Formula	Space group	System	Method	Remark	Result
Ni₃Co₃Fe₂	P-4m2	-3% biaxial (001) strain at constant perpendicular cell length	PET-OMat-S (machine-learned potential)	-	strain energy 18.52 meV/atom; mean in-plane normal stress in the tension-positive convention -7.073 GPa
CuZn2O3	P3m1	-	vdW-DF-C09	without LO-TO splitting	highest Γ-point phonon frequency 516 cm^-1
Ag2Ga2SSe3	P3m1	-	PBE+D3(BJ)	without LO-TO splitting	highest Γ-point phonon frequency 309 cm^-1
Ti₂Ge₂TeO	P4mm	-	PBE	-	formation enthalpy -0.66 eV/atom